According to HSEsol, a (001)-oriented slab of TaNb11 intermetallic (~15 Å thick, outermost Nb replaced by W) has a work function φ of 4.10 eV.

According to HSE, a (110) slab of tetragonal Sc3PdNi2 intermetallic in P4/mmm (6.7 Å thick film) has a work function φ of 3.59 eV.

According to GGA-PBEsol, a (11-20) slab of rhombohedral VB3 (vanadium boride) in R-3m (7.3 Å thick film) has a work function φ of 4.88 eV.

At the optPBE-vdW level, niobium on the tungsten site in a sheet of tungsten difluoride dioxide (25% Nb doping) shows a work function φ of 9.01 eV.

According to GGA-PBEsol, a (100) slab of tetragonal ZrAg2 intermetallic in I4/mmm (5.3 Å thick film) has a work function φ of 4.12 eV.

According to MVS, a (0001)-oriented slab of Cu2Sn3 intermetallic (~13 Å thick, outermost Sn replaced by Sb) (remark: doubtful) has a work function φ of 4.91 eV.

At the WC level, a (010) slab of orthorhombic La3Pd2Au3 intermetallic in Cmcm (10.5 Å thick film) shows a work function φ of 2.44 eV.

According to GGA-PBEsol, a (10-11)-oriented AlB2-type titanium diboride surface in P6/mmm (8.1 Å thick film) has a work function φ of 4.64 eV. Experiment gives TiB2 (P6/mmm) a work function of 4.19 eV.

According to BLYP, the (11-20) surface of BaPd2Ge in P63/mmc (4.4 Å film) (remark: doubtful) has a work function φ of 2.70 eV.

At the HSE level, a (110) slab of cubic Hf2MnRh intermetallic in Fm-3m (6.7 Å thick film) (remark: doubtful) shows a work function φ of 4.15 eV.

According to HISS, the (0001) surface of Ir2In3 in P-3m1 (22.0 Å film) has a work function φ of 4.34 eV.

According to GGA-PBEsol, a (10-10)-oriented D019 WIr3 surface in P63/mmc (9.5 Å thick film) has a work function φ of 5.15 eV.